Calculated properties

According to PBEsol at r2SCAN's lattice, the Ga–C complex (GaSi–CSi) in low quartz (SiO2) (C1 geometry, q = 0) has a bond length C-O (the shortest at the defect) of 1.243 Å.